First-principles data

SrCaIr$_2$Fe$_2$Sn$_4$ (C222); r²SCAN (remark: not the ground state); net magnetic moment: 0.61 μB/atom
Cd$_3$N$_2$ (cadmium nitride) (C2/m); PET-MAD-S 1.6 (machine-learned potential); lowest optical phonon at the zone centre (negative if imaginary): 41.43 cm⁻¹
MgHgZn$_2$Te$_2$Se$_2$ (C2); r²SCAN; mean electronic relative permittivity: 7.255; long-wavelength refractive index (mean over directions): 2.693
LaAuSeTe (R$\bar{3}$m), in the LaAgSeTe lattice; PBEsol; lowest optical phonon at the zone centre (negative if imaginary): 19.64 cm⁻¹
LaCuZnGe2 (I-4m2); r²SCAN; resistivity times mean free path, ρλ (along c): 18.77 10⁻¹⁶ Ω m²
Ca2PtNi3 (R-3m); PBEsol; formation energy: -0.42 eV/atom
Ba3In2O5Se (P4/mmm); SevenNet-0 (machine-learned potential); bulk modulus: 66 GPa
ZrSnSSe$_3$ (Cm); r²SCAN+D3(BJ); lowest optical phonon at the zone centre (negative if imaginary): 22.87 cm⁻¹
AlBP$_2$ (P$\bar{4}$m2), under biaxial strain of +1% in the (001) plane; MS2; volume: 15.9 Å³/atom
Ti$_2$SeO (P$\bar{6}$2m); PBEsol (remark: doubtful: the cell and its end members may not have kept one structure); energy of mixing from TiO and TiSe in the P-6m2 structure: 466.5 meV/atom
ordered Ta$_{0.5}$Nb$_{0.5}$F$_4$ (Cmmm); rVV10 (remark: doubtful: it relaxed to a cell whose proportions differ from the given one's by over 8%); formation energy: -3.07 eV/atom
CrTiSi$_3$C$_5$ (P3m1), under biaxial strain of -0.5% in the (0001) plane; r²SCAN; lattice constant a: 3.123 Å; lattice constant c: 13.04 Å; density: 3.681 g/cm³; mean distance to the nearest neighbour: 1.905 Å; shortest distance from Ti to its first shell of neighbours: 1.980 Å; longest distance from Ti to its first shell of neighbours: 2.095 Å